Simulation summary

| Compound | System | Functional | Remark | Result |
|---|---|---|---|---|
| CaMgSi₂O₆ (amorphous) | one He atom, static structure, most stable location in one simulation box, center-to-nearest-atom distance in undisturbed glass: 2.59 Å, shortest contact: He···Ca 2.60 Å | r2SCAN+rVV10 | a learned potential made the glass | highest harmonic vibrational wavenumber of the guest in the rigid glass 260 cm-1; ω_harm of the guest (2nd highest mode, fixed host) 250 cm-1; ω_harm of the guest (3rd highest mode, fixed host) 140 cm-1 |
| Y₂Si₂O₇ (amorphous) | one H2 molecule, static structure, most stable location in one simulation box, center-to-nearest-atom distance in undisturbed glass: 2.44 Å, shortest contact: H···O 2.24 Å | r2SCAN+rVV10 | a learned potential made the glass | highest harmonic vibrational wavenumber of the guest in the rigid glass 4230 cm-1; ω_harm of the guest (2nd highest mode, fixed host) 710 cm-1; ω_harm of the guest (3rd highest mode, fixed host) 520 cm-1; harmonic wavenumber ν̃ of the 4th highest guest mode in a rigid glass matrix 470 cm-1; harmonic wavenumber ν̃ of the 5th highest guest mode in a rigid glass matrix 430 cm-1; harmonic wavenumber ν̃ of the 6th highest guest mode in a rigid glass matrix 300 cm-1 |